Computed values

We ran DFT (r2SCAN) on the (210) facet of B2 Fe1 Hf2 Ir5 [P4/mbm, #127] and found that its surface energy per unit area is 2.75 J m⁻². When the (103) surface of CaCdBe2F8 [I-4] is calculated with DFT (r2SCAN), the surface energy per unit area is 0.65 J m⁻². When the (100) facet of Ge5 O22 Sr4 Ti4 [P21/c, #14] is calculated with DFT (r2SCAN), the surface energy per unit area is 1.12 J m⁻². When the (-111) facet of Ga7 In1 Mg4 Te16 [P1, #1] is calculated with DFT (r2SCAN), the surface energy per unit area is 0.38 J m⁻². When the (310) facet of C1 N1 Zr4 [I41md, #109] is calculated with DFT (r2SCAN), the surface energy per unit area is 1.99 J m⁻². We ran DFT (r2SCAN) on the (01-13) facet of Al1 N2 Ta1 [P3m1, #156] and found that its surface energy per unit area is 2.09 J m⁻². We ran DFT (r2SCAN) on the (11-2) facet of Pd13 Si2 [P-1, #2] and found that its surface energy per unit area is 1.43 J m⁻². We ran DFT (r2SCAN) on the (001) surface of YCo2P2 [I4/mmm] and found that its surface energy per unit area is 1.51 J m⁻². We ran r2SCAN+rVV10 on the (221) surface of EuBr2 [Pa-3] (remark: perhaps lowered by a distortion) and found that its surface energy per unit area is 0.36 J m⁻². When the (21-31) facet of O3 Ta1 Ti5 [P31m, #157] is calculated with DFT (r2SCAN), the surface energy per unit area is 2.08 J m⁻². We ran DFT (r2SCAN) on the (11-22) facet of As1 Be3 Li1 Te3 Zn1 [P3m1, #156] and found that its surface energy per unit area is 0.44 J m⁻². We ran r2SCAN+rVV10 on the (001) facet of Pt1 Se2 Zn1 [P42/mmc, #131] (remark: may be polar) and found that its surface energy per unit area is 1.72 J m⁻². We ran r2SCAN+U+rVV10 on the (112) facet of Cu1 O4 Re1 [I41/a, #88] and found that its surface energy per unit area is 0.30 J m⁻². We ran DFT (r2SCAN) on the (100) facet of Bi1 La3 O3 [P42/mnm, #136] and found that its surface energy per unit area is 0.58 J m⁻². When the (001) facet of Ca1 N1 Ni1 [P42/mmc, #131] (different surface termination, without spin polarization) is calculated with DFT (r2SCAN), the surface energy per unit area is 1.79 J m⁻². We ran DFT (r2SCAN) on the (20-21) facet of Cu1 Ir2 O6 [P321, #150] and found that its surface energy per unit area is 1.53 J m⁻². We ran r2SCAN+rVV10 on the (100) surface of Hg2Cd2Te3Se [Pmm2] and found that its surface energy per unit area is 0.32 J m⁻². When the (12-32) facet of Al1 O6 Tm3 [R-3, #148] is calculated with DFT (r2SCAN), the surface energy per unit area is 1.64 J m⁻². We ran r2SCAN+rVV10 on the (100) facet of zinc-blende MgTe and found that its surface energy per unit area is 0.64 J m⁻². We ran DFT (r2SCAN) on the (100) facet of Ba14 Gd1 K1 O40 Sc16 [Pm, #6] and found that its surface energy per unit area is 1.05 J m⁻². We ran DFT (r2SCAN) on the (31-2) surface of K3Bi2(AsO4)3 [C2/c] and found that its surface energy per unit area is 0.52 J m⁻². When the (0001) facet of Au1 Ca2 Cl1 O2 [R-3m, #166] is calculated with DFT (r2SCAN), the surface energy per unit area is 0.59 J m⁻². We ran r2SCAN+rVV10 on the (001) facet of Ag1 Al1 S2 [P-4m2, #115] and found that its surface energy per unit area is 0.67 J m⁻². We ran DFT (r2SCAN) on the (001) facet of Mg2 O4 Pd1 [Imma, #74] and found that its surface energy per unit area is 1.20 J m⁻². When the (103) facet of Bi2 Co2 Sc1 V1 [I-42d, #122] (spin polarization neglected) is calculated with DFT (r2SCAN), the surface energy per unit area is 1.50 J m⁻². When the (10-10) facet of Ba1 Ga4 O7 [P63/m, #176] is calculated with DFT (r2SCAN), the surface energy per unit area is 1.13 J m⁻². We ran r2SCAN+D4 on the (001) facet of S4 Sb3 Ti2 [P21/m, #11] and found that its surface energy per unit area is 0.15 J m⁻². When the (111) facet of Ge53 Te1 [F-43m, #216] is calculated with DFT (r2SCAN), the surface energy per unit area is 0.94 J m⁻². We ran r2SCAN+rVV10 on the (30-1) facet of In8 Mo1 Sb15 Se1 Sn4 Zn3 [Cm, #8] and found that its surface energy per unit area is 0.58 J m⁻². When the (210) facet of Ba1 Br1 O3 V1 [Pnma, #62] is calculated with DFT (r2SCAN), the surface energy per unit area is 0.35 J m⁻². We ran DFT (r2SCAN) on the (001) facet of Ba1 Be4 F16 Sr3 [Pm, #6] and found that its surface energy per unit area is 0.52 J m⁻². We ran DFT (r2SCAN) on the (010) surface of HfGa [Cmcm] and found that its surface energy per unit area is 1.70 J m⁻².